Simulation summary

HSE06 run on an O vacancy near the interface of Al2O3 on 4H-SiC(0001), 0.8 Å into the amorphous Al2O3 from interface 1, the Si face, (0001), of 4H-SiC against Al2O3 (remark: one site in one model; a metastable level; includes a wider rearrangement of the stack; this method missed its lab check) finished: transition level above valence band of 4H-SiC (+1/0) = 1.04 eV, transition level above valence band of 4H-SiC (-1/-2) = 2.49 eV
TASK run on C on Si's site near the interface of SiO2 on the polar faces of 4H-SiC, 2.3 Å into the amorphous SiO2 from interface 2, the C face, (000-1), of 4H-SiC against SiO2, at a site bonded to 4 O (remark: one site in one model; includes a wider rearrangement of the stack; involves a charge that breaks a bond of the interface's own; not converged with the cell's size; the same calculation in HSE06 missed its lab check) finished: transition level above valence band of 4H-SiC (0/-2) = 1.83 eV